Simulation summary

1. TiNb4Te2S6 [P6_3/mmc, #194]: DFT-r2SCAN magnetic energy difference ΔE = E_other − E_FM (lowest-energy other order) -50 meV per magnetic atom